When Al3BN3Sb (space group P3m1, No. 156) is calculated with HSE06, the density of states within about 0.2 eV of the Fermi energy is 0.121 states/eV per atom.

When NbMoB2 (space group Amm2, No. 38) is calculated with HSE06, the density of states within about 0.2 eV of the Fermi energy is 0.322 states/eV per atom and the Fermi-surface average of vF is 6.686 10⁵ m/s.

When SnSeTe (space group P-3m1, No. 164) is calculated with HSE06, the density of states within about 0.2 eV of the Fermi energy is 0.388 states/eV per atom.

We ran mBEEF on germanium(II) telluride (GeTe) (space group Cmcm, No. 63) and found that its density of states within about 0.2 eV of the Fermi energy is 0.156 states/eV per atom and its Fermi-surface average of vF is 6.150 10⁵ m/s.

We ran HISS on Ca2YMg3 (space group P4/mmm) and found that its density of states within about 0.2 eV of the Fermi energy is 0.714 states/eV per atom.

When Sr2Rh3Al (space group R-3m, No. 166) (at the lattice parameters of Ca2Rh3Al) is calculated with HSE06, the density of states within about 0.2 eV of the Fermi energy is 0.295 states/eV per atom.

When V3Co2Ir (space group C2/m, No. 12) is calculated with OFR2, the density of states within about 0.2 eV of the Fermi energy is 1.114 states/eV per atom.

When W2Co3Al (space group Cmmm) (-2.4% biaxial strain in the (001) plane) is calculated with HSE06, the density of states within about 0.2 eV of the Fermi energy is 0.365 states/eV per atom, the strain energy is 23.25 meV atom⁻¹ and the mean in-plane normal stress in the tension-positive convention is -13.08 GPa.